thallium bismuth telluride (10-11) [R-3m, #166], terminated by half a layer of Tl, with Te beneath by r²SCAN+rVV10 → direction-averaged surface stress (tensile positive) 0.2 N/m